Simulation summary

When the reaction N-H* + Si2Cl6 → N-Si(SiCl3)Cl2* + HCl on a-Si3N4 with 4.3 NH2/nm² and 4.3 NH/nm² (1.16 nm² of surface per supercell) is calculated with r²SCAN+rVV10 (remark: its edge-sharing tetrahedra may be unusually reactive; one patch of a glass that a learned potential made; the slab has a lower form), the length of the new Si-N bond in the product is 1.68 Å.

We ran r²SCAN+rVV10 on the reaction Si-H* + HfCp(NMe2)3 → Si-NMe2* + HfH(C5H5)(NMe2)2 (ligand's swap with surface hydrogen) on Si(100)-(2×1), with one H on each dimer atom (1.18 nm² cell) and found that its length of the new Si-N bond in the product is 1.73 Å.